Cd2Hg4S3Se3 [P1, triclinic] | HSE06 | volume: 28 Å³ per atom